Simulation summary

## Al2GaP2Sb [I-4m2, no. 119]
rSCAN results
remark: doubtful
orientationally averaged effective hole mass (harmonic average): 0.252 m_e

## wurtzite CdS [P63mc, no. 186], under 4.5 GPa pressure
r2SCAN results
orientationally averaged effective hole mass (harmonic average): 0.387 m_e
experiment: CdS (P63mc) at ambient pressure: hole mass = 0.8 m_e (density-of-states)

## cristobalite-type BAsO4, under 10 GPa pressure
vdW-DF-cx results
orientationally averaged effective hole mass (harmonic average): 2.610 m_e

## B3 BeS, under uniaxial strain of +2.4% in the [111] direction
LDA results
orientationally averaged effective hole mass (harmonic average): 0.454 m_e
E(ε) − E(0): 4.815 meV per atom
uniaxial stress σ (positive in tension): 4.655 GPa